Simulation summary

Task: estimate the PBEsol at r2SCAN's lattice result for a pair made of an As-on-Si substitution and an interstitial N atom in 4H-CSi (space group P63mc) (4H polytype, charge 0, C1 symmetry, local vibrational mode: the highest of 2, an asymmetric C-N-Si stretch).
Answer: harm. freq. 1308 cm^-1

Q: What does DFT (r2SCAN) give for an O atom (bonded to 2 In and 2 Zn; 2.78 Å from the defect) at an O vacancy (charge +2; the missing O was bonded to 2 In and 2 Zn; nearest metals In at 2.4 Å, Zn at 2.5 Å, Zn at 2.7 Å, In at 2.8 Å and Zn at 2.9 Å) in amorphous In-Zn-O with In:Zn = 1:2 (remark: not checked against measurements; a learned potential made the glass; includes a lasting rearrangement of the glass; without the cell's charged background, about 0.2 eV higher per unit of positive charge; with the core hole its sign may differ)?
A: The O 1s binding energy shift in the initial-state approximation, relative to the O mean in the pristine film is 0.93 eV and the defect-induced initial-state shift in the O 1s binding energy of the same atom is 0.59 eV.

Q: What does rev-vdW-DF2 give for the band of the rock of CH3 bonded to N (the 2nd highest in wavenumber of 3 such; one mode per cell) at the reacting site before the step NMe2* → NMe* + CH3* (earlier: NMe2 is adsorbed alone) on pristine Ru(0001) (cell area 1.0 nm²) (remark: not checked against measurements)?
A: The infrared intensity per cell for polarization perpendicular to the surface is 0.0 km/mol.

Task: estimate the LAK on r2SCAN geometries result for an O atom (bonded to 1 In and 2 Zn at 1.89 to 2.13 Å) in amorphous In-Ga-Zn oxide (In:Ga:Zn = 1:1:2) (defect-free, quenched sample 8) (remark: such values missed their lab check; a learned potential made the glass).
Answer: ¹⁷O C_Q -2.61 MHz

Q: What does harmonic transition-state theory on RPBE//rev-vdW-DF2 give for the TaI5* → TaI4* + I* step on Al-terminated Al3Ta(110) at a CH3CH(CH2)CH3 precoverage of 3.6 nm⁻² (surface cell area 1.4 nm²) (remark: the layer rearranges into a higher form than its reference, and a lower one may exist; any barrier to entering the layer is left out; may be too fast, as any rise to the separated fragments isn't counted)?
A: The log10 of the reactive uptake coefficient at 300 °C, excluding site blocking by the layer is -19.0.

Q: What does DFT (r2SCAN) give for an In atom (bonded to 6 O; 3.75 Å from the defect) at an O vacancy (charge 0; the missing O was bonded to 1 In, 1 Ga and 1 Zn; nearest metals Zn at 1.6 Å, Ga at 1.6 Å, In at 2.2 Å, Ga at 3.2 Å and Ga at 3.7 Å) in amorphous In-Ga-Zn oxide (In:Ga:Zn = 3:2:1) (remark: such values missed their lab check, which had only other elements; a learned potential made the glass)?
A: The C_Q(¹¹⁵In) is 243 MHz and the η (EFG) is 0.61.

Q: What does rev-vdW-DF2 give for the F in-diffusion saddle point for the Si termination of ZrSi2(021) (axes c < a < b, the most weakly bound atom of an adsorbed layer of 9.8 F atoms/nm² (6 per cell), with the others left on the surface, between its most stable site up to 2.58 Å deep and that 2.58 to 5.16 Å deep) (remark: the saddle leads to a state with another adatom moved)?
A: The Δz of F from the topmost clean-surface atoms (positive outward) is -2.65 Å, the shortest F–Si distance is 1.76 Å, the shortest F–Zr distance is 2.31 Å, the distance between F and its nearest F neighbour in the adsorbed layer is 3.71 Å and the QTAIM charge of F is -0.99 e.

Q: What does LAK on r2SCAN geometries give for an O atom (bonded to 3 In and 1 Zn; 4.00 Å from the defect) at an O vacancy holding one H (charge -1; as H on metal; the missing O was bonded to 4 In; nearest metals In at 1.9 Å, In at 2.0 Å, In at 2.3 Å, In at 2.9 Å and Zn at 3.7 Å) in amorphous In-Zn-O with In:Zn = 5:1 (remark: such values missed their lab check; a learned potential made the glass; it may ionize in a larger cell; metals trap two of the electrons, and in HSE06 such forms are almost never as stable as charge +1; the sign means little, as η is near 1)?
A: The ¹⁷O C_Q is -1.62 MHz.